DFT results

Q: What does r²SCAN+U give for VSiB₂O₆ [R3̄]?
A: The formation energy is -2.67 eV per atom.

Task: estimate the DFT (r2SCAN) result for Be₇Ti₃Si₂ [R3m].
Answer: volume 10.8 Å³ per atom

Q: What does DFT (r2SCAN) give for MnPt3O8 [P2/m] (remark: without scattering by spins)?
A: The lattice thermal conductivity along a at 300 K by the Boltzmann equation in r2SCAN is 38.78 W/(m K), the lattice thermal conductivity along b at 300 K by the Boltzmann equation in r2SCAN is 58.01 W/(m K), the lattice thermal conductivity along c at 300 K by the Boltzmann equation in r2SCAN is 40.33 W/(m K), the mean lattice thermal conductivity with one isotope of each element at 300 K by the Boltzmann equation in r2SCAN is 46.27 W/(m K) and the lattice thermal conductivity in its best direction at 300 K by the Boltzmann equation in r2SCAN is 58.01 W/(m K).

Task: estimate the hybrid DFT (HSE06) result for InMgTeI [R3m].
Answer: computed least direct gap 2.52 eV and computed band gap with spin-orbit coupling 1.80 eV

Task: estimate the DFT (r2SCAN) result for ZnOs₂Ti [Fm3̄m].
Answer: volume 14.1 Å³ per atom

Task: estimate the Boltzmann equation in PET-OMat, on a structure that the potential relaxed and DFT didn't result for Co3Ac5NbO13 [P21] (temperature: 300).
Answer: mean lattice thermal conductivity at 300 K by the Boltzmann equation in a learned potential 1.03 W/(m K), lattice thermal conductivity in its best direction at 300 K by the Boltzmann equation in a learned potential 1.11 W/(m K), lattice thermal conductivity in its worst direction at 300 K by the Boltzmann equation in a learned potential 0.94 W/(m K), ratio of the best direction's lattice thermal conductivity to the worst's at 300 K by the Boltzmann equation in a learned potential 1.19, mean lattice thermal conductivity with one isotope of each element at 300 K by the Boltzmann equation in a learned potential 1.03 W/(m K) and mean width of the phonons, as a share of their frequency, at 300 K by the Boltzmann equation in a learned potential 7.27 %

Q: What does r²SCAN+rVV10 give for the (100) zircon-type NdPO₄ surface?
A: The surface energy is 0.87 J/m².

Q: What does r²SCAN+rVV10 give for BiIO₇S [P2₁/c]?
A: The formation energy is -1.12 eV per atom.